Calculated properties

According to HISS, ScHfCo2(110) surface [P4/mmm, tetragonal] (t_film = 8.8 Å) (remark: doubtful: it includes the strain energy of another functional's geometry) has a surface energy of 2.06 J/m2.
According to PBEsol+D3, neutral V_{Te} in Cu2GeSeTe2 [Cmc21, orthorhombic] (cell size N_atoms = 36) has a calculated gap between filled and empty levels of 0.000 eV.
According to r2SCAN, Pb_{Ag} in stannite Ag2CdGeSe4 (site fraction 1/10) has a lattice constant a of 5.922 Å, a lattice constant c of 12.36 Å, a mean distance from the doped site to its 4 nearest neighbours of 2.931 Å and a change in volume per atom of 2.448 %.
According to r2SCAN, the (010) surface of Co2Ni3As2 [Ibam] (11.0 Å film) has a mean distance to the nearest neighbour of 2.301 Å, a distance between the film's outermost nuclei of 10.46 Å and a shortest distance between two atoms of 2.242 Å.